Calculated properties

electron-induced cleavage of a free V(OH)2 molecule into neutral V(OH), the OH⁺ fragment ion and 2 outgoing electrons
functional: CCSD(T)//ωB97X-D3(BJ)
remark: not checked against measurements
thermodynamic threshold energy at 0 K: 18.34 eV

gas-phase EI fragmentation BHI2 + e⁻ → [BHI]⁺ + I + 2e⁻
functional: r²SCAN-D4//ωB97X-D3(BJ)
remark: not checked against measurements
thermodynamic threshold energy at 0 K: 10.91 eV

gas-phase ion-pair formation e⁻ + W(O)Me → WO⁺ + CH3⁻ + e⁻
functional: B2GP-PLYP-D3(BJ)//ωB97X-D3(BJ)
remark: not checked against measurements
thermodynamic threshold energy at 0 K: 10.56 eV

reaction FeI2(CO)3(g) + e⁻ → FeI(CO)3⁻(g) + I(g)
functional: r²SCAN-D4//ωB97X-D3(BJ)
remark: not checked against measurements; a ground state's spin is unsure
thermodynamic threshold energy at 0 K: -1.65 eV

the gas-phase dissociative ionization e⁻ + Ni(CO)2(PH3) → Ni(CO)(PH3)⁺ + CO + 2 e⁻
functional: B2GP-PLYP-D3(BJ)//ωB97X-D3(BJ)
remark: not checked against measurements; the double hybrid and the other functionals disagree
thermodynamic threshold energy at 0 K: 9.90 eV

gas-phase dissociative electron attachment e⁻ + Nb(OMe)2 → Nb(OMe) + OCH3⁻
functional: ωB97M-V//ωB97X-D3(BJ)
remark: not checked against measurements
thermodynamic threshold energy at 0 K: 3.66 eV

gas-phase dissociative ionization e⁻ + Mo(MeCp)(CO)(NO) → Mo(CO)(NO) + MeCp⁺ + 2 e⁻
functional: PBE0-D3(BJ)//ωB97X-D3(BJ)
remark: not checked against measurements; the double hybrid and the other functionals disagree; a ground state's spin is unsure
thermodynamic threshold energy at 0 K: 12.29 eV

electron-induced cleavage of a free HfF(NH3) molecule into neutral HfF, the NH3⁺ fragment ion and 2 outgoing electrons
functional: CCSD(T)//ωB97X-D3(BJ)
remark: not checked against measurements
thermodynamic threshold energy at 0 K: 10.99 eV